{"formula": "chalcopyrite zinc germanium arsenide(110) slab", "case": "8.1 Å thick", "xc": "PBEsol", "electron affinity [eV]": 4.55, "observed": "ZnGeAs2 (chalcopyrite, I-42d): electron affinity = 4.2 eV"}
{"formula": "perovskite MgGeO3", "sg": "Pnma", "case": "(001) surface, 9.9 Å film", "xc": "LAK", "electron affinity [eV]": 4.46}
{"formula": "InAlO3(10-10) slab", "sg": "P6_3/mmc, no. 194", "case": "5.6 Å thick", "xc": "PBE0@PBE", "electron affinity [eV]": 3.76}
{"formula": "Sb2Se2Te", "sg": "R-3m", "case": "sheet, 3 layers", "xc": "r²SCAN+D4", "electron affinity [eV]": 4.59}